tetragonal O6PtSr2Te (I4/m) / MACE-MPA-0 (machine-learned potential) / energy of formation -1.80 eV per atom
SiSn (Fm-3m) / DFT (PBEsol) / energy of formation 0.27 eV per atom
trigonal AlAsGaSb (P3m1) / DFT (PBE) / energy of formation -0.27 eV per atom
hexagonal Ba2Bi3Br3Hf2 (P-6m2) / PET-OMat-S (machine-learned potential) / energy of formation -0.92 eV per atom
trigonal CuMgO2 (P3m1) / DFT (PBE) / energy of formation -1.53 eV per atom
tetragonal Eu2MnO7Si2 (P-421m) / PBE+U / energy of formation -3.18 eV per atom
monoclinic CaLa2O6Ti (P21/c) / DFT-LDA (remark: doubtful: it includes the strain energy of another functional's geometry) / energy of formation -3.67 eV per atom
monoclinic BaS12Sr7Zn4 (Pm) / DFT-LDA (remark: doubtful: it includes the strain energy of another functional's geometry) / energy of formation -1.80 eV per atom